DFT results

| Crystal | Symmetry | System | Theory | Remark | Result |
|---|---|---|---|---|---|
| Cd3F2Br2Cl2 | No. 69 | ε_[010] = -1%, uniaxial | HSE06@PBE | - | calculated direct gap E_g,dir 3.587 eV |
| YScO3 | P2/m | - | DFT-PBE | - | calculated direct gap E_g,dir 3.988 eV |
| HfZrTi2S8 | Pm | - | DFT-PBE | - | volume per atom 19.2 Å^3/atom |
| CaCd2As2 | No. 164 | -1.5% equibiaxial strain in (0001) | MACE-MPA-0 (machine-learned potential) | - | elastic strain energy 4.063 meV atom⁻¹; average in-plane normal stress (+ tensile, − compressive) -1.776 GPa |
| PdTeSe | P3m1 | -1.5% biaxial strain in the (0001) plane | DFT-PBE | doubtful | ⟨v_F⟩ 6.113 10⁵ m/s |
| TaSnS4 | - | two-dimensional (2D) nanosheet | DFT-PBEsol | - | work function Φ 5.65 eV |
| Zr3Mo2CrN6 | No. 156 | - | DFT-PBE | not the ground state | density of states within about 0.4 eV of the Fermi energy 0.454 states/eV per atom; spin polarisation near the Fermi level 7.79 %; max. atomic spin moment m_s 2.092 Bohr magnetons |
| Sc3InN4 | No. 12 | -1% equibiaxial strain in (001) | PET-OMAD-S+D3(BJ) (machine-learned potential) | - | elastic strain energy 3.101 meV atom⁻¹; average in-plane normal stress (+ tensile, − compressive) -4.495 GPa |